Calculated properties

compound; space group; system; theory; remark; result
clean Co(0001); -; C atom (bonded to 2 H, N and C) of intact adsorbed BuNH2, adsorption density 1.19 nm⁻²; r2SCAN on r2SCAN+rVV10 geometries; the hole is probably overscreened in this small cell; "Bader charge on core-ionised C, counting the hole's positive charge -0.78 e; gain in QTAIM electron population of the adsorbate due to the core hole (exaggerates the charge transfer) 0.40"
amorphous ternary oxide containing gallium and zinc in a mole ratio of 1 to 5; -; "O atom (bonded to 4 Zn; 2.92 Å from the defect) at an O vacancy with one H 2.3 Å away (charge -1; as H on metal; the missing O was bonded to 2 Ga and 1 Zn; the metals nearest to the vacant site are Ga at 1.6 Å, Ga at 1.8 Å, Zn at 2.5 Å, Zn at 2.9 Å and Zn at 3.3 Å)"; HSE06 on r2SCAN geometries; "such values missed their lab check; a learned potential made the glass; metals trap two of the electrons, and in HSE06 such forms are almost never as stable as charge +1"; C_Q(¹⁷O) 2.60 MHz
the aqueous conversion of [NiI2(H2O)4] (octahedral, triplet) to [NiI2(H2O)3] (square pyramidal, triplet); -; balanced by liquid water; ωB97M-V/SMD//B3LYP-D4 with no outer waters; not checked against measurements; standard Gibbs free energy change at 25 °C 21.6 kJ/mol
monoclinic ZrO2; No. 14; Pt incorporated on the Zr sublattice (Pt_Zr), total magnetization (μB): 1 for q = -1, 0 for q = -2, metastable minimum for q = -1; DD-r2SCAN; one charge is never the lowest (negative U); "generalized coordinate change ΔQ, charge states -1/-2 3.00 amu^½ Å; maximum displacement of any atom between the q = -1 and q = -2 geometries 0.18 angstrom"
initially bare 4H-SiC(11-20) after adsorption of 14.9 HCl per nm²; -; 1.07 nm² slab cell; r2SCAN+rVV10; a rebuilt layer, which a real surface needn't reach; "mean net Bader charge before modification, lifted surface C atoms bonded to 2 added H atoms -2.78 e; post-modification mean Bader charge, lifted surface C bonded to 2 added H -1.50 e; d_avg of uncleaved carbon–silicon back bonds before the surface is modified (surface C subsequently raised and coordinated by 2 added H) 1.775 angstrom; d_avg of uncleaved carbon–silicon back bonds once the surface is modified (lifted surface C carrying 2 added H) 1.876 angstrom"
GeSe (amorphous); -; reaction Ge-Ge + NH3 → Ge-NH2 + H-Ge of one molecule with one Ge-Ge bond, at one 2.5 Å bond picked for a low transition state, with the attacked Ge bonded to 4 Ge, and the leaving Ge to 3 Se and 1 Ge at angles of 92°, 93° and 148° to the bond; r2SCAN+rVV10; "this method missed its lab check on reaction energies; a learned potential made the glass; other bonds change too"; "Gibbs free energy of reaction at 25 °C with each gas at 1 bar 0.94 eV; Gibbs free energy of reaction at 400 °C with each gas at 1 bar 1.58 eV; Gibbs free energy of reaction at 900 °C with each gas at 1 bar 2.40 eV"
bare hex-La2O3(0001); -; ordered monolayer of the thiol C12H26S (R-SH → RS* + H*, R = dodecyl, H* on a surface anion), 2.99 molecules/nm², 2 per cell; BEEF-vdW on rev-vdW-DF2 geometries; "this kind of calculation missed its lab check; such changes were mostly too negative; includes a rearrangement of the surface"; work function shift relative to the uncoated surface, from the vacuum potential step in the absence of band bending -0.02 eV
Cl-terminated Ge(111) (one Cl per top Ge) with 2.4 O per nm² adsorbed; -; reaction 1/2 O2(g) → O(surface), 1.25 nm² slab cell; HSE06//r2SCAN+rVV10; "r2SCAN+rVV10 missed its lab check on metals; a rebuilt layer, which a real surface needn't reach"; "average reaction energy from zero to this coverage -1.71 eV; mean energy change of the reaction on going from 1.6 nm⁻² to this coverage -1.83 eV"
amorphous SiO2 on β-Ga2O3(-201); -; "O atom (bonded to 2 Si at 1.64 to 1.66 Å with an angle of 131°; 5.0 Å from the defect's centre; 1.5 Å into the amorphous SiO2 from the interface) at interstitial H (charge +1; 0.3 Å into the β-Ga2O3 from the interface) in a stack"; PBEsol ΔSCF on HSE06 geometries; "atoms' shifts narrowly missed their lab check; one small model of the interface; a lower structure may be missing; includes this model's interface dipole"; "EB shift of O 1s referenced to the mean line in β-Ga2O3 without the defect 1.80 eV; initial-state part of the O 1s shift (relative to the mean line inside the β-Ga2O3 without the defect) 0.64 eV; final-state (screening) part of the O 1s shift (relative to the mean line inside the β-Ga2O3 without the defect) 1.16 eV"
cyclo[CH2CH2CH2CHCH]* + * → cyclo[CH2CH2CHCHCH]* + H* over Rh(100); -; -; optB88-vdW//rev-vdW-DF2; the same calculation in rev-vdW-DF2 missed its lab check; "reaction barrier measured from the adsorbed reactant 0.29 eV; ETS − E(gas-phase reactant) -1.22 eV"
stepped Si(001)-(2×1) with rebonded SB steps, H-terminated except at the reaction site; -; reaction Br* + H* → HBr(g) (recombinative desorption) at the two atoms of the upper terrace's last dimer (Si-Br and Ge-H), in-plane supercell area 4.73 nm²; rev-vdW-DF2//r2SCAN+rVV10; "r2SCAN+rVV10 missed its lab check on barriers; a lower path may exist; no saddle was found"; activation energy Ea 2.40 eV
RhCl3·CH3CH(CH3)OH adduct preceding gas-phase protolysis to Rh(CH3CH(CH3)O)Cl2 and HCl; -; S = 0; ωB97X-D3(BJ); -; "r_Rh–Cl (bond cleaved in the reaction) 2.20 angstrom; MBO of the Rh–Cl bond that breaks in the reaction 1.01; r_H–O (bond cleaved in the reaction) 0.97 angstrom; MBO of the H–O bond that breaks in the reaction 0.92; distance between the Rh and O atoms that become bonded in the reaction 2.12 angstrom; Rh-O MBO (bond formed on reaction) 0.32"
ZrHfO4; No. 7; Sc incorporated on the Hf sublattice (Sc_Hf), polar orthorhombic phase, Hf and Zr in alternate (001) planes, charge +1, spin 1, about C1 symmetry, nucleus: Hf with 7 O at 2.02 to 2.25 Å, 2.25 Å from the atom with the most spin; r2SCAN on HSE06 geometries; "a lower, rearranged state exists; the isotropic part lacks core polarization"; "isotropic hyperfine coupling constant of ¹⁷⁷Hf -7.90 MHz; ¹⁷⁷Hf dipolar HFC A_dip (A∥ = A_iso + 2A_dip) 0.34 MHz"
monoclinic Ga2O3; -; interstitial Li neighboring Be incorporated on the Ga sublattice (Li_i–Be_Ga), charge +1, spin 1/2, on the Ga site with 4 O at a mean 1.84 Å, about Cs symmetry, nucleus: Li with 4 O at 1.78 to 1.97 Å, 1 Be at 2.34 Å and 1 Ga at 2.36 Å, part of the defect, 1.97 Å from the atom with the most spin; HSE06; -; "⁷Li A-tensor eigenvalue with the smallest absolute value 3.43 MHz; ⁷Li A-tensor eigenvalue with the second-largest absolute value -4.84 MHz; largest-magnitude principal value of the ⁷Li hyperfine tensor -5.44 MHz"
bare Ti(0001); -; "C atom (in CHO2; bonded to H and 2 O, and to 2 Ti of the surface) of reacted HCOOH (split into CHO2 (on Ti) and H (on Ti)), coverage 0.84 per nm²"; PBEsol ΔSCF on r2SCAN+rVV10 geometries; "not checked against measurements; other products may be lower"; EB(C 1s) + φ(adsorbate-free surface) − EB(C 1s of gaseous HCOOH, site bonded to H and 2 O) -4.12 eV
free-standing (-111) slab of monoclinic (P21/c) HfO2 with 6 cation layers; -; with 2 H2O taken up on each face, doped with 1 La for Hf and 1 interstitial H per 44 Å² cell, dopants in the outermost cation layer; r2SCAN+rVV10; not checked against measurements; "site-averaged lanthanum effective coordination number 5.8; mean La–ligand bond length 2.433 angstrom; mean QTAIM charge of La 2.21 e; d_min(La–H) 2.54 angstrom; mean per-bond change in bond vector at large distances from the dopants 0.00 angstrom"
N2H4* → NH2NH* + H* on Mo(110) already carrying 1.1 × 10¹⁴ C6H6/cm²; -; slab cell with a surface area of 1.75 nm²; RPBE//rev-vdW-DF2; -; "reaction barrier measured from the adsorbed reactant 0.57 eV; reverse activation barrier from the separately adsorbed products 1.84 eV"
substitutionally Mo-doped Zn2SnO4 (P4122) (25% of Sn sites, 3.1×10²¹ cm⁻³); -; periodic neutral impurities, r2SCAN lattice of the undoped host, spin-orbit coupling neglected; HSE06 on r2SCAN geometries; "not checked against measurements; other states lie between the host-like edges"; "theoretical Eg(doped) − Eg(undoped), taken between host-like band edges 0.308 eV; theoretical bandgap from the top of the filled bands to the bottom of the empty bands in the doped cell, on the sampled k-mesh 1.601 eV"
Re_6 on Si(111):CH3, one CH3 per outermost Si atom; -; minimum-energy configuration found, non-reacted with the surface; PBEsol; "the same calculation in r2SCAN+rVV10 missed its lab check; rests on an intact structure that is metastable against reacting with the surface"; "energy gain per atom on clustering of isolated adatoms (positive if clustering is favourable) 5.12 eV; adatom detachment energy (one atom, final state an isolated adatom) 8.57 eV; reaction energy for dissociation into adsorbed fragments of 4 and 2 atoms 9.91 eV; reaction energy for dissociation into adsorbed fragments of 3 and 3 atoms 10.87 eV"
Al3InP4; No. 215; Ti incorporated on the In sublattice (Ti_In), chemically ordered alloy, growth conditions giving the lowest formation energy, Δμ(Ti) = -1.89 eV, Δμ(In) = 0 eV with respect to elemental Ti and In; r2SCAN with HSE06 band edges; not checked against measurements; "defect formation energy of the +1 charge state for EF at the valence band edge 0.76 eV; defect formation energy of the 0 charge state for EF at the valence band edge 1.98 eV; defect formation energy of the -1 charge state for EF at the valence band edge 4.03 eV; energy of defect formation with the Fermi level at the gap centre 1.96 eV"
interstitial H near the Al2O3–InP(001) interface (In-terminated InP); -; 9.1 Å into the InP from interface 1, the upper cation-terminated (001) face of InP against Al2O3, bonded to 1 P at charge +1, bonded to 1 In at charge -1; r²SCAN; "one site in one model; its depth differs with its charge; the same calculation in HSE06 missed its lab check"; defect transition level (+1/-1) above EV of InP 0.99 eV
amorphous In-Ga-Zn oxide (In:Ga:Zn = 1:2:1); -; O atom (neighbours Ga at 1.85 Å (which has 4 O), In at 2.10 Å (6 O), In at 2.11 Å (6 O)), defect-free, quenched sample 6, 1 eV broadening, energy scale calibrated to ZnO's measured peak; LAK with a full core hole on r2SCAN geometries; "such values missed their lab check; a learned potential made the glass"; "oxygen K-edge photoabsorption onset (defined by σ reaching 0.25 Mb) 531.83 eV; center of mass of the O K-edge XAS spectrum between 528 and 548 eV 538.46 eV; position of the 1st of 2 absorption peaks at the O K edge 533.7 eV; O K-edge absorption peak energy (2nd of 2 peaks) 538.3 eV"
gaseous Mo(iPrCp)2H; -; name: hydridobis(isopropylcyclopentadienyl)molybdenum; G0W0@ωB97X-D3(BJ)//ωB97X-D3(BJ); not checked against measurements; "electron binding energy of occupied level 25, numbered downward from the highest with degenerate levels taken together 22.2 eV; electron binding energy of occupied level 26, numbered downward from the highest with degenerate levels taken together 25.0 eV; electron binding energy of occupied level 27, numbered downward from the highest with degenerate levels taken together 26.7 eV"
the aqueous oxidation of the Ge-Si bond of Ge(OSiH3)2(SiH3)-SiH3 (a cluster model of SiGe under its native oxide) by H2O2; -; 3 further explicit waters, etchant at 1 mol/L, multistep oxidation; r2SCAN-D4/SMD//B3LYP-D4; "this method missed its lab check; no saddle was found, so a constrained structure stands in for it; in ωB97M-V/SMD it lies below a neighboring minimum, so is no barrier from that side"; relative free energy of TS2 at 25 °C (Ge-Si cleavage, separated reactants taken as zero) 65.9 kJ/mol